Within PBEsol, orthorhombic Sr2CuPAs in Cmc21 is found to have a mass per unit volume of 4.485 g/cm^3, a mean nearest-neighbor separation of 2.589 Å, a lattice parameter a of 4.078 Å, a lattice constant b of 16.58 Å, a lattice constant c of 7.552 Å and a mean Cu-site bond distance (CN = 4) of 2.527 Å.